First-principles data

| compound | symmetry | case | method | remark | result |
|---|---|---|---|---|---|
| lithium orthothioborate (Li3BS3) | Pnma, orthorhombic | P on the S site, site 4c at 0.3 0.25 0.16 | r²SCAN with HSE06 band edges | - | double donor level (+2/+1) above Ev 0.44 eV; double donor level (+2/+1) below Ec 3.70 eV; donor level (+1/0) above Ev 1.28 eV; donor level (+1/0) below Ec 2.85 eV; acceptor level (0/−1) above Ev 2.13 eV; acceptor level (0/−1) below Ec 2.01 eV |
| half-Heusler ScPtSb | - | neutral Sb vacancy, Sb-rich | r²SCAN | ends as Pt on Sb's site beside a vacancy of Pt | defect formation energy (no ionic relaxation) 4.79 eV; Δμ_tot 0.9 μB |